Measurements on Sn (I41/amd) find a mean surface energy of 0.673 J/m² (at melting point, in vacuum, zero creep). LDA gives the (100) surface of β-Sn (I41/amd) (11.9 Å film) (remark: doubtful: it includes the strain energy of another functional's geometry) a surface formation energy of 0.53 J/m^2. PBEsol predicts that the (100) surface of Ga3P2As (I-4m2) (7.8 Å film) has a surface formation energy of 0.80 J/m^2. Experimentally, Co (β (HCP), P63/mmc) has a mean surface energy of 2.1 J/m². MEAM (force field) predicts that alpha-Co (10-10) (8.6 Å thin film) has a surface formation energy of 2.12 J/m^2. PBE+D3 predicts that CsGaS2-mC16 (001) (8.3 Å thin film) (remark: doubtful: it includes the strain energy of another functional's geometry) has a surface formation energy of 0.49 J/m^2. PET-MAD-S 1.6 (machine-learned potential) predicts that GeSe2 (110) (I-42d) (12.8 Å thin film) has a surface formation energy of 0.49 J/m^2. PBE predicts that LaTaN2F2 (110) (Cmc21) (7.5 Å thin film) has a surface formation energy of 0.79 J/m^2. PBE predicts that Mg6S3Te2Se (10-10) (P31m) (6.4 Å thin film) has a surface formation energy of 0.36 J/m^2. PBEsol predicts that KAgSb2S4 (100) (C2) (6.8 Å thin film) has a surface formation energy of 0.09 J/m^2. MACE-MPA-0 (machine-learned potential) predicts that the (100) surface of YSc4N5 (C2/m) (9.4 Å film) has a surface formation energy of 2.55 J/m^2. WC predicts that Si3C (11-20) (R3m) (4.9 Å thin film) has a surface formation energy of 1.23 J/m^2. LDA predicts that the (101) surface of LaFe2Ge2 (I4/mmm) (3.8 Å film) (remark: doubtful: it includes the strain energy of another functional's geometry) has a surface formation energy of 1.82 J/m^2. Experimentally, TiO2 (rutile, P42/mnm) has a mean surface energy of 2.2 J/m² (anhydrous surface). LDA predicts that the (110) surface of rutile (TiO2) (6.4 Å thin film) has a surface formation energy of 0.64 J/m^2. PBE gives MoB (110) (I41/amd) (5.5 Å thin film) a surface formation energy of 2.78 J/m^2. MACE-MPA-0 (machine-learned potential) gives the (001) surface of rutile SnO2 (P42/mnm) (8.1 Å film) a surface formation energy of 1.91 J/m^2. r²SCAN predicts that Ta2Ga3 (100) (P4/m) (22.1 Å thin film) (remark: doubtful: it includes the strain energy of another functional's geometry) has a surface formation energy of 1.61 J/m^2. MACE-MPA-0 (machine-learned potential) gives CoPtGeSi (001) (P21) (11.0 Å thin film) a surface formation energy of 0.97 J/m^2. LDA gives ZnIn2 (101) (I4/mcm) (8.6 Å thin film) (remark: doubtful: it includes the strain energy of another functional's geometry) a surface formation energy of 0.73 J/m^2. r²SCAN gives the (110) surface of Ca3SnH2 (Cmcm) (13.8 Å film) (remark: doubtful: it includes the strain energy of another functional's geometry) a surface formation energy of 0.91 J/m^2. PET-MAD-S 1.6 (machine-learned potential) gives the (100) surface of W4Re (C2/m) (19.4 Å film) a surface formation energy of 3.83 J/m^2. PET-MAD-S 1.6 (machine-learned potential) predicts that Rb2CaHfSe4 (010) (C2/m) (10.1 Å thin film) has a surface formation energy of 0.48 J/m^2. PET-MAD-S 1.6 (machine-learned potential) predicts that Cu2As (001) (P4/nmm) (17.8 Å thin film) has a surface formation energy of 0.75 J/m^2. CHGNet 0.3.0 (machine-learned potential) gives HfWO4 (010) (Cmmm) (10.5 Å thin film) a surface formation energy of 0.66 J/m^2. PET-OMat-S (machine-learned potential) gives MoPt2-type VPt2 (001) (4.2 Å thin film) a surface formation energy of 2.17 J/m^2. r²SCAN gives PtCuO2 (110) (Pmna) (4.9 Å thin film) (remark: doubtful: it includes the strain energy of another functional's geometry) a surface formation energy of 1.44 J/m^2.